Simulation summary

transition-state theory with Eckart tunneling on PW6B95-D3(BJ)//ωB97X-D3(BJ) gives the gas-phase ligand exchange WH3F3 + SiH4 → WH4F2 + SiH3F (remark: not checked against measurements) a log₁₀[k_∞(100 °C)/(cm³ molec⁻¹ s⁻¹)] of -19.1, a log₁₀[k_∞(200 °C)/(cm³ molec⁻¹ s⁻¹)] of -18.0, a log₁₀[k_∞(300 °C)/(cm³ molec⁻¹ s⁻¹)] of -17.2 and a log₁₀[k_∞(400 °C)/(cm³ molec⁻¹ s⁻¹)] of -16.6.

transition-state theory with Eckart tunneling on PBE0-D3(BJ)//ωB97X-D3(BJ) gives the gas-phase oxidative addition Ru(acac)2(CO) + CH3CH2I → Ru(C2H5)(acac)2I(CO) (acac: acetylacetonate) (remark: the same calculation in ωB97M-V missed its lab check on rates; part of the path wasn't followed, so the barrier may be higher; may be far slower at low pressure; backside and radical paths weren't searched) a log₁₀[k_∞(100 °C)/(cm³ molec⁻¹ s⁻¹)] of -28.5, a log₁₀[k_∞(200 °C)/(cm³ molec⁻¹ s⁻¹)] of -25.7, a log₁₀[k_∞(300 °C)/(cm³ molec⁻¹ s⁻¹)] of -23.9 and a log₁₀[k_∞(400 °C)/(cm³ molec⁻¹ s⁻¹)] of -22.6.

transition-state theory with Eckart tunneling on ωB97M-V//ωB97X-D3(BJ) gives the gas-phase formation of WH3Cl3 and SiH3Cl from WH2Cl4 and SiH4 via ligand exchange (remark: not checked against measurements; a lower saddle may exist) a log₁₀[k_∞(100 °C)/(cm³ molec⁻¹ s⁻¹)] of -18.1, a log₁₀[k_∞(200 °C)/(cm³ molec⁻¹ s⁻¹)] of -17.2, a log₁₀[k_∞(300 °C)/(cm³ molec⁻¹ s⁻¹)] of -16.6 and a log₁₀[k_∞(400 °C)/(cm³ molec⁻¹ s⁻¹)] of -16.2.

transition-state theory with Eckart tunneling on PW6B95-D3(BJ)//ωB97X-D3(BJ) predicts that the gas-phase reaction Hf(MeCp)2(CH3)2 + SiH3NHSiH3 → Hf(N(SiH3)2)(MeCp)2(CH3) + CH4 (second reactant: a molecular model of an imide bridge; surface modeled: silicon nitride) (remark: not checked against measurements) has a log₁₀[k_∞(300 °C)/(cm³ molec⁻¹ s⁻¹)] of -21.1.

transition-state theory with Eckart tunneling on ωB97M-V//ωB97X-D3(BJ) gives the gas-phase oxidative addition Pt(CH3)2(COD) + N2H4 → Pt(CH3)2(NH2)2(COD) (cod: 1,5-cyclooctadiene) (remark: this method missed its lab check on rates; spin-contaminated; may be far slower at low pressure) a log₁₀[k_∞(100 °C)/(cm³ molec⁻¹ s⁻¹)] of -52.4, a log₁₀[k_∞(200 °C)/(cm³ molec⁻¹ s⁻¹)] of -44.3, a log₁₀[k_∞(300 °C)/(cm³ molec⁻¹ s⁻¹)] of -39.0 and a log₁₀[k_∞(400 °C)/(cm³ molec⁻¹ s⁻¹)] of -35.2.

transition-state theory with Eckart tunneling on r2SCAN-D4//ωB97X-D3(BJ) gives the protonolysis reaction SiH3N(CH3)2(g) + (CH3)3CNH2(g) → SiH3NHC(CH3)3(g) + HN(CH3)2(g) (remark: the same calculation in ωB97M-V missed its lab check on rates) a log₁₀[k_∞(100 °C)/(cm³ molec⁻¹ s⁻¹)] of -28.5, a log₁₀[k_∞(200 °C)/(cm³ molec⁻¹ s⁻¹)] of -25.9, a log₁₀[k_∞(300 °C)/(cm³ molec⁻¹ s⁻¹)] of -24.2 and a log₁₀[k_∞(400 °C)/(cm³ molec⁻¹ s⁻¹)] of -22.9.

transition-state theory with Eckart tunneling on ωB97M-V//ωB97X-D3(BJ) predicts that the protonolysis reaction WCl2F4(g) + HCl(g) → WCl3F3(g) + HF(g) (remark: this method missed its lab check on rates) has a log₁₀[k_∞(100 °C)/(cm³ molec⁻¹ s⁻¹)] of -28.0, a log₁₀[k_∞(200 °C)/(cm³ molec⁻¹ s⁻¹)] of -24.8, a log₁₀[k_∞(300 °C)/(cm³ molec⁻¹ s⁻¹)] of -22.8 and a log₁₀[k_∞(400 °C)/(cm³ molec⁻¹ s⁻¹)] of -21.3.

transition-state theory with Eckart tunneling on PBE0-D3(BJ)//ωB97X-D3(BJ) gives the protonolysis reaction SnCl3F(g) + HF(g) → SnCl2F2(g) + HCl(g) (remark: the same calculation in ωB97M-V missed its lab check on rates) a log₁₀[k_∞(100 °C)/(cm³ molec⁻¹ s⁻¹)] of -20.5, a log₁₀[k_∞(200 °C)/(cm³ molec⁻¹ s⁻¹)] of -19.0, a log₁₀[k_∞(300 °C)/(cm³ molec⁻¹ s⁻¹)] of -17.9 and a log₁₀[k_∞(400 °C)/(cm³ molec⁻¹ s⁻¹)] of -17.2.

transition-state theory with Eckart tunneling on CCSD(T)//ωB97X-D3(BJ) gives the gas-phase protolysis RhCl3 + HN(CH3)2 → Rh(N(CH3)2)Cl2 + HCl (remark: the same calculation in ωB97M-V missed its lab check on rates; a ground state's spin is unsure; needs a change of spin, so may be far slower; overstated, as the saddle lies below the reactants; the pair may be trapped as a complex; its basis overbinds saddles with such heavy atoms, so the barrier is probably too low) a decadic logarithm of the infinite-pressure rate coefficient in cm³ s⁻¹ molecule⁻¹ for the singlet route at 100 °C of -9.4, a decadic logarithm of the infinite-pressure rate coefficient in cm³ s⁻¹ molecule⁻¹ for the singlet route at 200 °C of -9.4, a decadic logarithm of the infinite-pressure rate coefficient in cm³ s⁻¹ molecule⁻¹ for the singlet route at 300 °C of -9.5 and a decadic logarithm of the infinite-pressure rate coefficient in cm³ s⁻¹ molecule⁻¹ for the singlet route at 400 °C of -9.8.

transition-state theory with Eckart tunneling on PW6B95-D3(BJ)//ωB97X-D3(BJ) gives the gas-phase abstraction MoOCl3 + SiCl3 → MoOCl2 + SiCl4 (remark: not checked against measurements; overstated, as the saddle lies below the reactants) a log₁₀[k_∞(100 °C)/(cm³ molec⁻¹ s⁻¹)] of -9.9, a log₁₀[k_∞(200 °C)/(cm³ molec⁻¹ s⁻¹)] of -10.9, a log₁₀[k_∞(300 °C)/(cm³ molec⁻¹ s⁻¹)] of -11.8 and a log₁₀[k_∞(400 °C)/(cm³ molec⁻¹ s⁻¹)] of -12.4.

transition-state theory with Eckart tunneling on PBE0-D3(BJ)//ωB97X-D3(BJ) predicts that the gas-phase reaction CH3CH2OH + SiCl(OSiH3)3 → HCl + Si(OSiH3)3(OCH2CH3) (second reactant: a molecular model of a chloride; surface modeled: silica) (remark: not checked against measurements) has a log₁₀[k_∞(100 °C)/(cm³ molec⁻¹ s⁻¹)] of -23.7, a log₁₀[k_∞(200 °C)/(cm³ molec⁻¹ s⁻¹)] of -22.2, a log₁₀[k_∞(300 °C)/(cm³ molec⁻¹ s⁻¹)] of -21.1 and a log₁₀[k_∞(400 °C)/(cm³ molec⁻¹ s⁻¹)] of -20.3.

transition-state theory with Eckart tunneling on r2SCAN-D4//ωB97X-D3(BJ) predicts that the gas-phase formation of WHBr4 and SiHBrCl2 from WBr5 and SiH2Cl2 via ligand exchange (remark: not checked against measurements; strong spin-orbit coupling is left out) has a log₁₀[k_∞(100 °C)/(cm³ molec⁻¹ s⁻¹)] of -23.7, a log₁₀[k_∞(200 °C)/(cm³ molec⁻¹ s⁻¹)] of -22.1, a log₁₀[k_∞(300 °C)/(cm³ molec⁻¹ s⁻¹)] of -21.0 and a log₁₀[k_∞(400 °C)/(cm³ molec⁻¹ s⁻¹)] of -20.2.